Calculated properties

compound  case  functional  remark  result
hydroxylated m-HfO2(-111) (2.3 terminal OH and 2.3 μ-OH per nm²)  band of the bend of OH bonded to Hf (one mode per cell) at the reacting site after the step O-H* + RuCp2 → O-Ru(C5H5)* + CpH, 1.3 nm² surface cell  DFT-PBEsol  such values missed their lab check in r2SCAN+rVV10; the product may have lower forms  harmonic vibrational wavenumber ν̃ 724 cm^-1
α-cristobalite SiO2(101) with 4.9 single silanols per nm²  band of the antisymmetric C-H stretch of CH3 bonded to Si (6 modes per cell) at the reacting site before the step O-SiMe3* + AlMe2(OiPr) → O-AlMe(OiPr)* + SiMe4 (earlier: SiMe3(NMe2) binds at O-H and loses NMe2 as HNMe2), 1.6 nm² cell  rev-vdW-DF2  such values missed their lab check in r2SCAN+rVV10  intensity-weighted band centre (harmonic) 3010 cm^-1
(001) face of silicon (2×1 structure, rest of the surface covered with H)  band of the rock of GeH3 bonded to Si (mixed with the motion of the slab's own bonds; 2 modes per cell) at the reacting site after the step Ge2H6(g) → GeH3* + GeH3* (at the two atoms of one dimer (bare Si and bare Sn)), 2.4 nm² surface cell  DFT-PBEsol  the product may have lower forms  intensity-weighted band centre (harmonic) 450 cm^-1
clean Ru(0001) surface  band of the in-plane vibration of H bonded to three Ru (the lower in wavenumber of 2 such; 3 modes per cell) at the reacting site before the step SiH2* → SiH* + H* (earlier: SiH4 dissociates at its bond to H, then the fragment gives H to the face), 1.0 nm² surface cell  r2SCAN+rVV10  such values missed their lab check in r2SCAN+rVV10; one H had left the Si atom beforehand, which the equation doesn't show  intensity-weighted band centre (harmonic) 694 cm^-1; harmonic frequency of the deuterated isotopologue (D replacing H) 491 cm^-1
wurtzite GaN  defect pair of a native N interstitial and a B-for-Ga substitution, charge +3, Cs symmetry, local vibrational mode: the 6th highest of 13  DFT-r2SCAN  may lie within the host's longitudinal optical band  ω_harm 755 cm^-1; mode wavenumber in the harmonic approximation (defect B as B-10 rather than B-11) 756 cm^-1; harmonic vibrational frequency with one ¹⁴N atom 1.45 Å from the defect's B replaced by ¹⁵N 751 cm^-1